Computed values

1. Si–O bond cleavage in Si(CH3)3-OSi(OH)3 (silylated oxide or low-k film cluster model) by OH⁻ in aqueous solution, 3 further explicit waters, etchant at 1 mol/L, associative path: LC-ωPBE-D3(BJ)/SMD//B3LYP-D4 (remark: this method missed its lab check) maximum Gibbs energy rise from the reactants or any minimum to a later transition state at 25 °C 84.3 kJ mol⁻¹, decadic logarithm of the Eyring–Polanyi rate per bond in s⁻¹ at 25 °C with etchant at 1 mol dm⁻³ -2.0
2. wet-etch step in which aqueous HCl breaks the Ge-O bond of GeH(GeH3)2-OH (a cluster representing germanium), 3 further explicit waters, etchant at 1 mol/L, its parts already together, associative path: r2SCAN-D4/SMD//B3LYP-D4 (remark: this method missed its lab check) maximum Gibbs energy rise from the reactants or any minimum to a later transition state at 25 °C 21.6 kJ mol⁻¹, log10(k_Eyring/s⁻¹) per bond at 25 °C with 1 mol/L pre-associated etchant 9.0
3. Si–Si bond rupture in aqueous medium with HF2⁻ as the etching species (silicon represented by the cluster Si(OH)3–SiH3), 2 further explicit waters, etchant at 1 mol/L, associative path: LC-ωPBE-D3(BJ)/SMD//B3LYP-D4 (remark: this method missed its lab check) maximum Gibbs energy rise from the reactants or any minimum to a later transition state at 25 °C 73.5 kJ mol⁻¹, decadic logarithm of the Eyring–Polanyi rate per bond in s⁻¹ at 25 °C with etchant at 1 mol dm⁻³ -0.1
4. splitting of the germanium–hydrogen bond of Ge(SiH3)2(OH)–H (a cluster mimicking SiGe) by the OH⁻ anion in water, 3 further explicit waters, etchant at 1 mol/L, a second alternative to the lowest path found, direct path with no adduct: LC-ωPBE-D3(BJ)/SMD//B3LYP-D4 (remark: this method missed its lab check; ωB97M-V's barriers for Ge and SiGe are far above those from measured etch rates) maximum Gibbs energy rise from the reactants or any minimum to a later transition state at 25 °C 113.7 kJ mol⁻¹
5. Si-N bond scission by aqueous H2SO4 in Si(NHSiH3)3-NH2 (a model cluster for Si3N4), 3 further explicit waters, etchant at 1 mol/L, its parts already together, an alternative to the lowest path found, associative path: PBE0-D3(BJ)/SMD//B3LYP-D4 (remark: this method missed its lab check; rough, as a constrained structure stands in for a saddle; ωB97M-V's Si-N barriers are far below those from measured etch rates) maximum Gibbs energy rise from the reactants or any minimum to a later transition state at 25 °C 56.5 kJ mol⁻¹
6. wet-etch step in which aqueous OH⁻ cleaves the SiC or SiCO model cluster Si(CH2SiH3)(OH)2-CH2SiH3 at the Si-C bond, 3 further explicit waters, etchant at 1 mol/L, associative path: ωB97M-V/SMD//B3LYP-D4 (remark: this method missed its lab check) maximum Gibbs energy rise from the reactants or any minimum to a later transition state at 25 °C 110.8 kJ mol⁻¹, decadic logarithm of the Eyring–Polanyi rate per bond in s⁻¹ at 25 °C with etchant at 1 mol dm⁻³ -6.6, log10 of the dilute-limit bimolecular TST rate constant per bond in M⁻¹ s⁻¹ at 25 °C -5.1
7. aqueous F⁻ attack on cluster-modeled low-k organosilicate (SiF3-CH3) with Si-C bond rupture, 2 further explicit waters, etchant at 1 mol/L, associative path: ωB97M-V/SMD//B3LYP-D4 (remark: this method missed its lab check) maximum Gibbs energy rise from the reactants or any minimum to a later transition state at 25 °C 129.9 kJ mol⁻¹, decadic logarithm of the Eyring–Polanyi rate per bond in s⁻¹ at 25 °C with etchant at 1 mol dm⁻³ -10.0, log10 of the dilute-limit bimolecular TST rate constant per bond in M⁻¹ s⁻¹ at 25 °C -6.2
8. aqueous cleavage of the Ge-H bond of GeH(GeH3)2-H (a cluster model of germanium) by HF with H3O⁺, 3 further explicit waters, etchant at 1 mol/L, its parts already together, direct path with no adduct: r2SCAN-D4/SMD//B3LYP-D4 (remark: this method missed its lab check; ωB97M-V's barriers for Ge and SiGe are far above those from measured etch rates) maximum Gibbs energy rise from the reactants or any minimum to a later transition state at 25 °C 121.1 kJ mol⁻¹, log10(k_Eyring/s⁻¹) per bond at 25 °C with 1 mol/L pre-associated etchant -8.4
9. aqueous-phase reaction of HF, aided by H3O⁺, with the silicon nitride model compound Si(OH)3-NHSiF3 to break the Si–N bond, 3 further explicit waters, etchant at 1 mol/L, its parts already together, associative path: PBE0-D3(BJ)/SMD//B3LYP-D4 (remark: this method missed its lab check; ωB97M-V's Si-N barriers are far below those from measured etch rates) maximum Gibbs energy rise from the reactants or any minimum to a later transition state at 25 °C 56.5 kJ mol⁻¹, log10(k_Eyring/s⁻¹) per bond at 25 °C with 1 mol/L pre-associated etchant 2.9
10. aqueous cleavage of the Al-O bond of [Al(OH)3-OSi(OH)3]⁻ (a cluster model of a silicate of Al) by H2O2 (keeping its O-O bond), 3 further explicit waters, etchant at 1 mol/L, a path on which the metal first binds the new group: ωB97M-V/C-PCM//B3LYP-D4 (remark: this method missed its lab check; the metal has fewer neighbors than in many solids, so may react far more easily than its film; the metal may hold too few waters; ωB97M-V's barriers on metals are below measured ones; forms with a further bridge, which can be much lower, were left out) maximum Gibbs energy rise from the reactants or any minimum to a later transition state at 25 °C 86.7 kJ mol⁻¹, decadic logarithm of the Eyring–Polanyi rate per bond in s⁻¹ at 25 °C with etchant at 1 mol dm⁻³ -2.4
11. aqueous cleavage of the Si-O bond of Si(OH)-O at a corner of the cage Si4O6, whose other corners bear H (a cluster model of SiO2) by acid hydrolysis with H3O⁺, 3 further explicit waters, etchant at 1 mol/L, associative path: LC-ωPBE-D3(BJ)/SMD//B3LYP-D4 (remark: this method missed its lab check; probably too high, as the hydronium must stay beside the bond) maximum Gibbs energy rise from the reactants or any minimum to a later transition state at 25 °C 72.1 kJ mol⁻¹, decadic logarithm of the Eyring–Polanyi rate per bond in s⁻¹ at 25 °C with etchant at 1 mol dm⁻³ 0.2
12. aqueous-phase B–O hydrolysis of the borosilicate glass model BF2–OSi(OH)3 with H3O⁺ as the acid, 3 further explicit waters, etchant at 1 mol/L, an alternative to the lowest path found, associative path: ωB97M-V/SMD//B3LYP-D4 (remark: this method missed its lab check; probably too high, as the hydronium must stay beside the bond) maximum Gibbs energy rise from the reactants or any minimum to a later transition state at 25 °C 49.3 kJ mol⁻¹